formula & symmetry & case & method & remark & result \\
\hline
B-O bond of BF2-OSi(OH)3 (model cluster of borosilicate glass) cleaved in water by HF with added HCl & - & 3 further explicit waters, etchant at 1 mol/L, its parts already together, associative path & r2SCAN-D4/SMD//B3LYP-D4 & this method missed its lab check; no saddle was found, so a constrained structure stands in for it & Gibbs energy of the first transition state relative to the separated reactants (B-F forms and H transfer, 25 °C) 12.1 kJ/mol; Gibbs energy of the third transition state relative to the separated reactants (B-O breaks, 25 °C) 34.9 kJ/mol \\
(110)-oriented silicon with hydrogen surface termination outside the reaction site & - & band of the scissor of GeH2 bonded to Ge and Si (one mode per cell) at the reacting site after the step Ge2H6(g) → Ge2H5* + H* (at two bonded surface atoms (bare Si and bare Si)), 1.3 nm² cell & PBEsol & not checked against measurements; the product may have lower forms; rough, from few k-points & infrared intensity (per cell, summed over both in-plane directions) 110 km/mol \\
wurtzite AlN & P63mc & Ag on Al's site, charge +1, 3 unpaired electrons, no free-carrier scattering, 1e20 defects/cm³ & HSE06 (partly with r2SCAN force constants) + T-matrix and Boltzmann transport & the same calculation in r2SCAN missed its lab check on dopants that give free carriers; leaves out scattering by the defect's spin or reorientation; from a small supercell, whose images affect the defect strongly & mean phonon-defect scattering rate from the mass change alone (2 THz) 1.4 ns⁻¹; mean phonon-defect scattering rate from the mass change alone (3 THz) 12 ns⁻¹; mean phonon-defect scattering rate from the mass change alone (4 THz) 94 ns⁻¹; mean phonon-defect scattering rate from the mass change alone (6 THz) 160 ns⁻¹; mean phonon-defect scattering rate from the mass change alone (8 THz) 60 ns⁻¹; mean phonon-defect scattering rate from the mass change alone (12 THz) 67 ns⁻¹ \\
amorphous HfO2/monolayer WSe2 stack & - & Se atom (bonded to 1 O at 1.72 Å and 3 W at 2.49 to 2.54 Å; 1.7 Å from the defect's centre; 1.4 Å into the monolayer WSe2 from the interface) at an O dangling bond (backed by one Hf) (charge +1; 0.3 Å into the amorphous HfO2 from the interface) in a stack & HSE06 on HSE06+D3(BJ) geometries & one small model of the interface; includes a wider rearrangement of the stack; atoms move off their sites & intrinsic-atomic-orbital (IAO) charge of Se (ground state) 0.60 e \\
zinc-blende ZnSe & - & substitutional P impurity at the Zn site (P(Zn)), charge +1, no free-carrier scattering, 1e20 defects/cm³ & PBEsol (partly with r2SCAN force constants) + T-matrix and Boltzmann transport & the same calculation in r2SCAN missed its lab check on dopants that give free carriers; from a small supercell, whose images affect the defect strongly & mean phonon-defect scattering rate from the mass change alone (0.5 THz) 0.0054 ns⁻¹; mean phonon-defect scattering rate from the mass change alone (1 THz) 0.12 ns⁻¹; mean phonon-defect scattering rate from the mass change alone (1.5 THz) 1.1 ns⁻¹; mean phonon-defect scattering rate from the mass change alone (2 THz) 8.0 ns⁻¹; mean phonon-defect scattering rate from the mass change alone (3 THz) 27 ns⁻¹ \\
monolayer GaInSSe2 in the α-In2Se3 structure (bottom to top: Se-Ga-S-In-Se) & - & the polar form is the one with its fourfold metal below, in a form that is polar, but stacked as AbBaC, on the polar form's lattice & r2SCAN & not checked against measurements & energy relative to the polar form 9.06 meV per 5-atom cell \\
added Si atom in a-Zr41Si11N48 & - & relaxed from the largest voids, mean over sites & r2SCAN & a learned potential made the glass & Bader charge of Si (at the easiest hop's saddle) 0.17 e; Bader volume of Si (at the easiest hop's saddle) 18.2 Å³; magnetic moment of Si (at the easiest hop's saddle) 0 μB; distance from Si to its nearest atom (at the easiest hop's saddle) 1.98 Å \\
an O vacancy with added N near the interface of HfO2 on GaN(0001) & - & 0.8 Å into the amorphous HfO2 from interface 1, the Ga face, (0001), of GaN against HfO2 & HSE06 & one site in one model; includes a wider rearrangement of the stack; this method missed its lab check & transition level above valence band of GaN (+3/+2) 0.67 eV; transition level above valence band of GaN (+2/+1) 0.92 eV; transition level above valence band of GaN (+1/-1) 1.22 eV \\
layered hexagonal (held flat) AlN with Mg on 16.7% of the cation sites and Si on 16.7% of the cation sites & - & clamped to the wurtzite phase's (0001) plane at +2% biaxial strain, one quasi-random Al32Mg8Si8N48 cell & r2SCAN+rVV10 & not checked against measurements & lattice constant a 3.179 Å; lattice constant c 4.314 Å \\
vanadium(III) nitride & P-6m2, no. 187 & Ir diffusing by the vacancy mechanism, on N's site, paired with a vacancy of N & optB86b-vdW on r2SCAN geometries & not checked against measurements; may not be converged with the cell's size; the host rearranges differently round the pair and the lone vacancy & solute-vacancy binding energy (positive if they attract) 1.56 eV \\
amorphous In-Ga oxide (In:Ga = 1:2) & - & O atom (bonded to 3 In and 1 Ga; 3.94 Å from the defect) at an O vacancy (charge +2; the missing O was bonded to 2 In and 1 Ga; nearest metals Ga at 2.1 Å, In at 2.2 Å, In at 2.4 Å, Ga at 2.9 Å and Ga at 3.4 Å) & r2SCAN & not checked against measurements; a learned potential made the glass; without the cell's charged background, about 0.2 eV higher per unit of positive charge; with the core hole its sign may differ & initial-state O 1s binding-energy shift (relative to its element's mean in the defect-free film) 0.31 eV; initial-state O 1s binding-energy shift (relative to the same atom without the defect) -0.13 eV \\
amorphous indium gallium oxide with an atomic In:Ga ratio of 2:1 & - & In atom (bonded to 4 O; to 5 O without the defect; 2.23 Å from the defect) at an O vacancy with one H 4.3 Å away (charge -1; as H on metal; the missing O was bonded to 2 In and 1 Ga; the metals nearest to the vacant site are In at 1.8 Å, In at 2.0 Å, In at 2.2 Å, In at 2.3 Å and In at 3.8 Å) & r2SCAN & such values missed their lab check, which had only other elements; a learned potential made the glass; it may ionize in a larger cell; metals trap two of the electrons, and in HSE06 such forms are almost never as stable as charge +1 & quadrupole coupling C_Q of ¹¹⁵In 241 MHz; field-gradient asymmetry η 0.27 \\
reactant complex (RC) of the protolysis MoO2Cl2(g) + CH3CH2OH(g) → MoO2(CH3CH2O)Cl(g) + HCl(g) & - & singlet & ωB97X-D3(BJ) & - & Mo-Cl distance (bond that the reaction breaks) 2.30 Å; Mo-Cl Mayer bond order (bond that the reaction breaks) 0.90; H-O distance (bond that the reaction breaks) 0.97 Å; H-O Mayer bond order (bond that the reaction breaks) 0.94; Mo-O distance (bond that the reaction forms) 2.38 Å; Mo-O Mayer bond order (bond that the reaction forms) 0.24 \\
CH3CH2I* dissociation to CH2CH2I* and H* on the Ir(111) surface at a Cp precoverage of 1.9 nm⁻² & - & 1.61 nm² cell & harmonic transition-state theory on r2SCAN+rVV10//rev-vdW-DF2 & the same calculation in rev-vdW-DF2 missed its lab check on clean surfaces' barriers; the layer has a lower arrangement that the search missed; further bonds break past the saddle & log10 of the forward rate constant in s⁻¹ (200 °C) 11.1; log10 of the forward rate constant in s⁻¹ (300 °C) 11.4; log10 of the forward rate constant in s⁻¹ (400 °C) 11.7; log10 of the backward rate constant in s⁻¹ (300 °C, per site at unit coverages) 8.8 \\
zinc-blende gallium monoarsenide & - & substitutional Rh impurity at the Ga site (Rh(Ga)), net spin 0 μB at charge +2 and 1 μB at charge +1 & HISS & one charge would lose its carrier to a band; such values missed their lab check & vertical emission energy if radiative (electron capture at charge +2) 1.56 eV; vertical photoionization energy (hole release from charge +2) 0.16 eV \\
cubic Y2O3 & Ia-3 & N on O's site next to a vacancy of Y, charge -3, spin 1/2, on the Y site with 6 O at a mean 2.28 Å, about C1 symmetry, nucleus: O with 4 Y at 2.22 to 2.38 Å, 2.89 Å from the atom with the most spin & HSE06 & - & isotropic ¹⁷O hyperfine coupling a -5.41 MHz; axial ¹⁷O hyperfine coupling b (A∥ = a + 2b) -3.27 MHz; quadrupole coupling eQVzz/h of ¹⁷O -0.97 MHz; field-gradient asymmetry η 0.53; net spin on the atom (in its Voronoi cell) 0.020 electrons; net s spin on the atom (in its PAW sphere) 0.001 electrons \\